| compound | symmetry | system | functional | ¹⁷O A_iso [MHz] | anisotropic part b of the ¹⁷O hyperfine interaction (A∥ = a_iso + 2b) [MHz] | ¹⁷O quadrupolar coupling constant CQ [MHz] | Voronoi atomic spin population ρ [electrons] |
|---|---|---|---|---|---|---|---|
| monoclinic zirconia | P2₁/c, monoclinic | Tc_Zr, charge +2, spin 1/2, about C1 symmetry, nucleus: O with 1 Tc at 2.15 Å, 3 Zr at 2.18 to 2.31 Å and 2 O at 2.38 to 2.44 Å, 2.15 Å from the atom with the most spin | PBEsol on HSE06 geometries | 0.92 | 1.96 | -3.67 | 0.001 |